First-principles data

Formula; Space group; Case; Functional; Result
orthorhombic PtTiGe₂; Pmc2₁; (010) surface plane, 12.9 Å slab; DFT (PBEsol); work function 4.87 eV
monoclinic HfSc₅N₄; C2/m; (100) surface plane, 20.2 Å slab; DFT (r2SCAN); surface energy 1.21 J/m²